Calculated properties

the gas-phase dissociative electron attachment e⁻ + TeH(OtBu) → TeH⁻ + OtBu / CCSD(T)//ωB97X-D3(BJ) (remark: not checked against measurements) / 0 K thermochemical threshold energy 0.17 eV
amorphous In-Ga-Zn oxide (In:Ga:Zn = 3:1:1), O atom (bonded to 3 In and 1 Ga; 3.78 Å from the defect) at an O vacancy with one H 3.6 Å away (charge -1; as H on metal; the missing O was bonded to 2 In and 1 Zn; the metals nearest to the vacant site are In at 1.6 Å, In at 2.1 Å, In at 2.2 Å, Zn at 2.6 Å and Zn at 3.1 Å) / r2SCAN (remark: not checked against measurements; a learned potential made the glass; it may ionize in a larger cell; metals trap two of the electrons, and in HSE06 such forms are almost never as stable as charge +1; without the cell's charged background, about 0.2 eV higher per unit of positive charge; with the core hole its sign may differ) / O 1s XPS binding energy shift (initial-state approximation) referenced to the mean of all O sites in the defect-free film -0.01 eV / O 1s binding energy shift in the initial-state approximation, relative to the same atom without the defect -0.16 eV
H at an interstitial site in amorphous In-Sn-Zn oxide (In:Sn:Zn = 4:1:1 at. ratio), number of atoms: 150, sample index: 5 / HSE06 (remark: a learned potential made the glass; the activation energy is too high, to judge by measurements on In-Ga-Zn oxides) / long-range Em from the lowest-energy site in the +1 charge state 1.42 eV
bare m-HfO₂(-111) surface, C atom (in C2H6N; bonded to 3 H and N; one of 2 alike) of the adsorbed product of the step SiH(NMe2)3 → SiH(NMe2)2* + NMe2*, adsorbed at an areal density of 0.76/nm² / r2SCAN+rVV10 (remark: the product may have lower forms) / smallest bond length d(C–H) 1.08 Å / maximum bond distance r_max(C–H) 1.10 Å / d_C-N 1.45 Å / Δz above the uppermost heavy atom of the adsorbate-free surface 2.1 Å
reaction Hf(N(CH3)2)2(Cp)* → Hf(N(CH3)2)2* + (Cp)* on Si-terminated HfSi(210) (axes b < c < a) / harmonic transition-state theory on RPBE//rev-vdW-DF2 (remark: DFT didn't follow the whole path) / log10 of the forward rate coefficient in s⁻¹ at 200 °C 1.7 / log10 of the forward rate coefficient in s⁻¹ at 300 °C 4.0 / log10 of the forward rate coefficient in s⁻¹ at 400 °C 5.5 / lg(k_rev/s⁻¹) at 300 °C, site-normalised, unit coverages 7.3
a bilayer of SnSSe (Se-Sn-S from the bottom) on SnSSe (S-Sn-Se from the bottom) in AbC AbC stacking, sites lettered from the bottom, anions in capitals / rev-vdW-DF2 (remark: not checked against measurements) / VBM energy with the top-side vacuum level set to zero -6.455 eV / CBM energy referenced to the top-surface vacuum level -5.703 eV
antimony telluride (R-3m), tetradymite structure, uniaxial tensile stress along [0001] / r2SCAN+rVV10 / length of the most stretched Sb–Te bond at 10% tensile strain 3.182 Å / length of the most stretched Sb–Te bond at 12.5% tensile strain 3.183 Å / length of the most stretched Sb–Te bond at 15% tensile strain 3.182 Å
bare Si(100), with buckled dimers (p(2×2)), one impact of a neutral 25 eV Xe atom, incident along the normal, aimed at a point 0.1 Å from the highest Si atom, on a line that passes 0.10 Å from Si at the top and 1.82 Å from Si 1.4 Å below the top, slab at 0 K, depths below the host's highest atom, negative above it / r2SCAN molecular dynamics (remark: one trajectory, not a mean) / total kinetic energy of the slab atoms after 59.4 fs 10.44 eV / total kinetic energy of the slab atoms after 75.9 fs 9.18 eV / total kinetic energy of the slab atoms after 153.5 fs 6.23 eV / total kinetic energy of the slab atoms after 278.4 fs 6.21 eV / total kinetic energy of the slab atoms after 422.4 fs 5.50 eV / total kinetic energy of the slab atoms after 509.4 fs 4.88 eV
O vacancy with added NH near the interface of SiO2 on the polar faces of 4H-SiC, 0.7 Å deep in amorphous SiO₂ measured from interface 2, SiO₂ on the (000-1) C face of 4H-SiC / HSE06 (remark: one site in one model; a metastable level; its rebonding leaves an atom further out short of a bond; this method missed its lab check) / Fermi level above the 4H-SiC VBM at which charge states -1 and -2 have equal formation energy 2.98 eV
amorphous GaZnO_x (Ga/Zn = 1/2), O atom (neighbours Ga at 1.83 Å (which has 4 O), Zn at 1.84 Å (4 O), Zn at 1.94 Å (5 O)), melt-quench model no. 3, without defects, 1 eV smearing, energy calibration from the experimental ZnO peak position / r2SCAN with a full core hole (remark: such values missed their lab check; a learned potential made the glass) / O K-edge absorption onset at a cross section of 0.25 Mb 531.98 eV / centroid energy of the O K-edge absorption spectrum between 528 and 548 eV 538.81 eV / position of the 1st of 2 absorption peaks at the O K edge 537.1 eV / O K-edge absorption peak energy (2nd of 2 peaks) 542.3 eV
Mn_3 cluster on the clean GaAs(110) surface, lowest-energy isomer identified, without surface reaction / r2SCAN+rVV10 (remark: this method missed its lab check; may include a change of the surface itself; rests on an intact structure that is metastable against reacting with the surface) / binding energy per atom relative to isolated adatoms (positive = bound) 0.18 eV / per-atom atomisation energy of the adsorbed cluster into gas-phase atoms, leaving the clean slab 2.51 eV
a regular Si-Si bond near the interface of SiO2 on relaxed Si0.75Ge0.25(001), 1.3 Å into the Si0.75Ge0.25 from interface 2, at a site bonded to 2 O + 2 Si, Fermi level at the VBM of Si0.75Ge0.25 / HISS (remark: one site in one model; not checked against measurements) / E_f(0) vs. as-built neutral site 0.00 eV
rhombohedral BaTiO3 (R3m), Na on Ba's site / HSE06 (remark: not checked against measurements) / q_max (stable charge states) 3 e / lowest stable net charge -1 e
N2H4 adsorbed on bare Al(111), coverage 0.91 per nm², intact / rev-vdW-DF2 (remark: the same calculation in r2SCAN+rVV10 missed its lab check) / binding energy to the surface (negative if bound) -0.85 eV
gallium antimonide, defect pair of a silicon atom occupying an antimony lattice site and a tellurium atom occupying an antimony lattice site (SiSb–TeSb), charge 0, Cs symmetry, local vibrational mode: the 3rd highest of 3 / r2SCAN / change in harmonic wavenumber when the defect's silicon-28 atom is replaced by silicon-30 -9.2 cm-1
the reaction Al(C2H5)Cl* → Al(C2H5)* + Cl* on Al/Cu-terminated η2-CuAl(001) (axes b < c < a) / harmonic transition-state theory on r2SCAN+rVV10//rev-vdW-DF2 (remark: the same calculation in rev-vdW-DF2 missed its lab check on barriers) / log10 of the forward rate coefficient in s⁻¹ at 200 °C 6.1 / log10 of the forward rate coefficient in s⁻¹ at 300 °C 7.2 / log10 of the forward rate coefficient in s⁻¹ at 400 °C 8.0 / lg(k_rev/s⁻¹) at 300 °C, site-normalised, unit coverages 8.8
beta-gallium oxide (C2/m), rhenium atom occupying a gallium lattice site (ReGa), Ga site in a shell of 6 O, mean radius 2.00 Å, charge states +2 and +1 with net moments of 2 μB and 3 μB respectively / HISS (remark: the host also self-traps holes; such values missed their lab check) / vertical photoluminescence energy for hole capture at charge +1 1.10 eV / vertical hole photoionization energy of the defect in charge state +2 3.29 eV
HfO₂:Li (Pca2₁, 6.25% cation-site substitution, 4.69% of O sites vacant for charge balance), zero stress, one Hf₃₀Li₂O₆₁ special quasirandom structure (SQS) / r2SCAN (remark: not checked against measurements; the cell is held, and may deform if free) / mean optical dielectric constant 4.52
a-In–Ga–Zn–O with cation ratio In:Ga:Zn = 5:1:6, In atom (bonded to 5 O; to 6 O without the defect; 2.56 Å from the defect) at an O vacancy (charge +2; the missing O was bonded to 1 In, 1 Ga and 2 Zn; nearest metals Zn at 1.9 Å, Zn at 2.2 Å, Ga at 2.4 Å, In at 2.6 Å and Zn at 3.1 Å) / r2SCAN (remark: not checked against measurements; a learned potential made the glass; without the cell's charged background, about 0.2 eV higher per unit of positive charge; with the core hole its sign may differ) / In 1s XPS binding energy shift (initial-state approximation) referenced to the mean of all In sites in the defect-free film 0.01 eV / In 1s binding energy shift in the initial-state approximation, relative to the same atom without the defect 0.09 eV
a-In–Ga–Zn–O with cation ratio In:Ga:Zn = 2:1:3, Zn atom (bonded to 4 O; 3.97 Å from the defect) at interstitial H (charge +1; as a hydroxyl; nearest metals Zn at 2.4 Å, In at 2.7 Å, In at 2.7 Å, Zn at 2.9 Å and Zn at 3.0 Å) / r2SCAN (remark: such values missed their lab check; a learned potential made the glass) / zinc-67 quadrupolar coupling C_Q 15.2 MHz / quadrupolar asymmetry 0.75
SiN:H (Si-rich, amorphous, H content 13 at.%, model Si₅₂N₅₆H₁₆), reaction Si-Si + HCl → Si-Cl + H-Si of one molecule with one Si-Si bond, one bond of length 2.6 Å picked for a low product, attacked Si linked to 2 N and 2 Si, leaving Si linked to 1 N and 3 Si making 109°, 112° and 126° with the bond / r2SCAN on r2SCAN+rVV10 geometries (remark: the same calculation in r2SCAN+rVV10 missed its lab check on reaction energies; the glass is a bond-switching model; the molecule splits at another bond first) / energy of reaction from the separated gas molecule and glass, negative when energetically favored -0.72 eV
an extra Pt atom in organosilicate glass (SiCOH) with CH2 as a quarter of its bridges, charge 0, mean over cells' lowest sites / r2SCAN (remark: this method missed its lab check; the glass is a bond-switching model) / nearest-neighbor distance of Pt 2.00 Å
a-In–Ga–Zn–O with cation ratio In:Ga:Zn = 10:1:1, O atom (bonded to 4 In; 3.19 Å from the defect) at an O vacancy (charge 0; the missing O was bonded to 4 In; nearest metals In at 1.4 Å, In at 2.1 Å, In at 2.2 Å, In at 2.5 Å and In at 3.8 Å) / HSE06 on r2SCAN geometries (remark: such values missed their lab check; a learned potential made the glass; it may ionize in a larger cell) / nuclear quadrupole coupling constant C_Q of ¹⁷O 1.78 MHz
zinc oxide, defect pair of an indium atom occupying a zinc lattice site and a zinc vacancy (InZn–VZn), net magnetization 2 μB (q = +1), 1 μB (q = 0) / r2SCAN + one-dimensional multiphonon theory with HSE06 coupling (remark: one charge would lose its carrier to a band; depends on the cell's size; such values missed their lab check badly, and real capture can be far faster) / direct nonradiative multiphonon hole capture cross section at room temperature, initial charge state 0 2.5e-17 cm²
Sn(NMe2)4 adsorbed on a free monolayer of h-BN, intact molecule, surface coverage 0.74 nm^-2 / r2SCAN+rVV10 / adsorbate net charge from Bader analysis 0.01 e / shift in the local vacuum level above the surface upon adsorption -0.26 eV
reaction MoH2(EtCp)2* → MoH2(cyclo[C(CH2CH2)CHCHCHCH])(EtCp)* + H* on Mo(110) precovered with 9.1 CO per nm², slab area 1.75 × 10⁻¹⁴ cm² per cell / r2SCAN+rVV10//rev-vdW-DF2 (remark: the same calculation in rev-vdW-DF2 missed its lab check on clean surfaces' barriers; the barrier may be far too high, as the path may not begin at the reactant's lowest pose) / transition-state energy referenced to the vapour-phase reactant -1.05 eV / coverage-induced shift of the transition-state energy from its clean-surface value, both relative to the gas phase 3.45 eV
step CH₃C* → CH₃* + C* on θ-CuAl₂(101) terminated by both Al and Cu / harmonic transition-state theory on r2SCAN+rVV10//rev-vdW-DF2 (remark: the same calculation in rev-vdW-DF2 missed its lab check on barriers) / log10 of the forward rate coefficient in s⁻¹ at 200 °C -3.2 / log10 of the forward rate coefficient in s⁻¹ at 300 °C -0.3 / log10 of the forward rate coefficient in s⁻¹ at 400 °C 1.7
H interstitial near the amorphous Al₂O₃/monolayer WSe₂ interface, 0.4 Å inside 1L WSe₂ from interface #2, 1 O neighbours at charge +1, 1 Al neighbours at charge -1 / HSE06+D3(BJ) (remark: one site in one model; includes a wider rearrangement of the stack; not converged with the cell's size; its depth differs with its charge; this method missed its lab check; includes rebonding) / mass-weighted structural difference between the equilibrium geometries in charge states +1 and -1 12.3 amu^½ Å
disilicon dinitride oxide (Cmc2₁), defect pair of a carbon atom occupying a nitrogen lattice site and a nitrogen-on-oxygen antisite defect (CN–NO), charge +1, spin 1/2, about C1 symmetry, nucleus: N with 1 C at 1.48 Å and 2 Si at 1.71 to 1.87 Å, part of the defect and with the most spin / HSE06 / isotropic hyperfine parameter A_iso of ¹⁴N 20.2 MHz / dipolar hyperfine coupling T of ¹⁴N (A∥ = A_iso + 2T) 23.6 MHz / quadrupolar coupling constant CQ for nitrogen-14 -3.25 MHz / η_EFG 0.77 / net unpaired spin inside the atomic Voronoi polyhedron 0.455 electrons / local s-channel spin population (PAW-sphere projection) 0.013 electrons
bare amorphous Al2O3, B atom (bonded to 3 Cl, and to O of the surface) of intact adsorbed BCl3, coverage 0.90 per nm² / HSE06 ΔSCF on r2SCAN+rVV10 geometries (remark: not checked against measurements; one small patch, and a learned potential made the glass; at best metastable, as a reacted form is lower; a bond of the surface opens) / B 1s chemical shift referenced to the boron atom bonded to 3 Cl in the free BCl₃ molecule -0.85 eV
O_i near the a-Al₂O₃/a-InGaZnO₄ interface, site in a-InGaZnO₄ at 4.4 Å from interface no. 1, bound to 2 O in the +2 state and to 2 Ga plus 1 Zn in the -2 state, Fermi energy at the a-InGaZnO₄ valence band edge, vs. O₂ molecules / r2SCAN (remark: one site in one model; includes a wider rearrangement of the stack; its depth differs with its charge; not checked against measurements) / formation energy for a defect charge of +2 0.48 eV
HNMe2 adsorbed on fluorinated rutile GeO2(110), with 5.6 terminal F and 5.6 bridging F per nm², intact molecule, surface coverage 0.93 nm^-2 / RPBE-D3//r2SCAN+rVV10 (remark: not checked against measurements; the gap nearly closes, so it's sensitive to the cell and method; depends on the slab's thickness) / binding energy to the surface (negative if bound) -0.76 eV